Simulation summary

Q: What does DFT-PBEsol give for the band of the rock of CH3 bonded to Al (2 modes per cell) at the reacting site after the step O-H* + O-AlMe2* → (O)2AlMe* + CH4 (earlier: AlMe3 monomer binds at O-H and loses Me as CH4) on amorphous InGaZnO4 surface carrying 6.9 × 10¹⁴ OH/cm² (lateral cell size 1.2 nm²) (remark: such values missed their lab check in r2SCAN+rVV10; one small patch, and a learned potential made the glass; another conformer than in r2SCAN+rVV10; the product may have lower forms)?
A: The ω_harm (intensity-weighted mean) is 666 1/cm.

Q: What does DFT-r2SCAN give for Mo at the coincidence interface of Ir(111) with N-terminated TiN(111) (one solute atom per 1.02 nm², matched at 16:13 surface cells, rotated by 13.9°, TiN strained by 0.8% and 0.8%) (remark: not checked against measurements; an idealized interface, with no sites tried inside the TiN)?
A: The surface segregation energy, substitutional solute in bulk Ir to the TiN fracture surface, negative if bound is 0.85 eV.

Task: estimate the DFT-r2SCAN result for the (Ge_{Ga}–F_{N}) defect complex in wurtzite gallium nitride in P63mc (spin-polarized, total moment 0 μB at charge state +3 and 1 μB at charge state +2) (remark: one charge is never the lowest (negative U); the pair isn't bound at some charges; such values missed their lab check).
Answer: relaxation energy in charge state +3, from the equilibrium geometry of charge state +2 1.28 eV

Task: estimate the RPBE//rev-vdW-DF2 result for ligand dissociation on Si/Ti-terminated Ti5Si3(0001) (*Ti(cyclo[CCHCHCHCHCH])(C6H6) → *Ti(C6H6) + *cyclo[CCHCHCHCHCH]) (remark: this method puts whole depositions too far uphill; the program warned about an electronic state).
Answer: ΔE_rxn (species adsorbed separately) 0.06 eV

Task: estimate the r2SCAN+rVV10 result for HfO2 in the tetragonal P42/nmc phase with 3.12% strontium and 3.12% molybdenum substitution on the cation sublattice (zero pressure, one Hf30SrMoO64 SQS) (remark: this method missed its lab check; the tetragonal cell is distorted, and is tetragonal only on average).
Answer: ΔE relative to the polar Pca2_1 phase 39.7 meV per formula unit

Q: What does DFT-r2SCAN give for an additional nickel atom in the amorphous Nb2O5 matrix (averaged over the lowest-energy site in each cell) (remark: not checked against measurements; a learned potential made the glass; charge or spin leaves the guest in some cells; an electronic state is unsure)?
A: The donor level (1+/0) above Ev is 2.83 eV.

Task: estimate the HSE06-D3(BJ)//r2SCAN+rVV10 with a CCSD(T) cluster correction result for the etch step (*CH2)SiF(CH3)2 + HF(g) + NH3(g) → *CH3 + NH3(g) + SiF2(CH3)2(g) (HF breaking the last Si-C back bond, with NH3 as the proton's relay) on α-cristobalite SiO2(101) surface with 4.9 single silanols/nm² (periodic slab with a lateral area of 1.63 nm²) (remark: r2SCAN+rVV10 missed its lab check on barriers; a higher saddle may lie on the way).
Answer: intrinsic activation barrier (referenced to the adsorbed reactants) 1.67 eV, saddle-point energy relative to the separated-reactant asymptote 0.33 eV, reverse activation energy relative to the adsorbed products 2.51 eV and overall Ea (max. rise from any state to a later one, incl. desorption) 1.67 eV

Task: estimate the DFT-r2SCAN result for an O atom (bonded to 2 In, 1 Ga and 1 Zn at 1.86 to 2.39 Å) in amorphous 4:1:1 indium-gallium-zinc oxide (defect-free, melt-quenched sample 7) (remark: such values missed their lab check; a learned potential made the glass).
Answer: NQCC C_Q for ¹⁷O 3.52 MHz and η (EFG) 0.78

Task: estimate the RPBE//rev-vdW-DF2 result for the reaction SiH2Cl2* → SiH2Cl* + Cl* on Si-terminated PtSi(011) (axes b < a < c) precovered with 5.1 F per nm² (1.58 nm² cell) (remark: the surface itself rearranges; the layer rearranges into a higher form than its reference, and a lower one may exist).
Answer: reverse activation barrier from the separately adsorbed products 1.18 eV

Q: What does r2SCAN+rVV10 give for the reaction Ge2H6(g) → Ge2H5* + H* (dissociative adsorption) at two top atoms that face each other across a trough (bare Si and bare Si) on otherwise H-terminated Si(110) (1.25 nm² slab cell) (remark: this method missed its lab check on barriers; a barrierless path may exist)?
A: The transition-state energy relative to the adsorbed state is 0.06 eV, the ΔETS with reactants at infinite separation as reference is -0.26 eV, the activation energy for the back reaction is 2.39 eV and the Ea,overall (largest energy increase from any state to a later one) is 0.06 eV.

Q: What does RPBE//rev-vdW-DF2 give for CH3OH* → CH3* + OH* over Ru(0001) precovered with 1,3-cyclohexadiene at 1.9 nm⁻² (1.59 nm² cell, chd: 1,3-cyclohexadiene) (remark: a structure isn't fully relaxed)?
A: The reverse activation barrier from the separately adsorbed products is 2.07 eV and the apparent activation energy relative to the gas-phase reactant is 1.59 eV.

Q: What does LAK on r2SCAN geometries give for an O atom (bonded to 3 Ga; 2.59 Å from the defect) at an O vacancy holding one H (charge -1; as H on metal; the missing O was bonded to 3 Ga; nearest metals Ga at 1.4 Å, Ga at 1.9 Å, Ga at 2.0 Å, Ga at 3.2 Å and Ga at 3.5 Å) in amorphous In-Ga oxide (In:Ga = 1:5) (remark: such values missed their lab check; a learned potential made the glass; metals trap two of the electrons, and in HSE06 such forms are almost never as stable as charge +1)?
A: The NQCC C_Q for ¹⁷O is 5.98 MHz.

Task: estimate the TASK on r2SCAN geometries result for InN (space group P63mc) with 1.39% Ge occupancy of the In sites (4.5×10²⁰ Ge atoms per cm³) (periodically repeated neutral dopants, lattice constants fixed at the undoped r2SCAN values, no SOC) (remark: not checked against measurements).
Answer: EF relative to the CB edge (undoped host, equal number of excess electrons, jellium countercharge) 1.181 eV

Task: estimate the DFT-PBEsol result for randomly placed Si atoms on Al sites in CuAl2 in I4/mcm (6.2 per 100 lattice sites, or 9% of the Al sites).
Answer: typical nearest-neighbor distance d(Si–Si) 3.72 Å, typical interatomic distance from silicon to the closest copper atom 2.49 Å, typical interatomic distance from silicon to the closest aluminum atom 2.58 Å, typical nearest-neighbor distance d(Cu–Cu) 2.41 Å, typical interatomic distance from copper to the closest aluminum atom 2.53 Å and typical nearest-neighbor distance d(Al–Al) 2.70 Å

Task: estimate the r2SCAN+rVV10 on rev-vdW-DF2 geometries result for an ordered monolayer of the alkyne C20H38 (R-C≡CH → RCC* + ½ H2, R = octadecyl) on bare Ag(111) (3.97 molecules per nm², 2 per cell) (remark: this kind of calculation missed its lab check; such changes were mostly too negative).
Answer: overlayer-induced change in work function ΔW -1.35 eV

Q: What does DFT-HSE06 give for the point defect F_{O} in zircon-type ZrSiO4 (spin magnetic moments of 1 and 0 μB in charge states 0 and -1, respectively, metastable in charge state 0) (remark: one charge is never the lowest (negative U))?
A: The acceptor ionization energy (0/1−) is 4.64 eV and the acceptor level (0/1−) below Ec is 1.82 eV.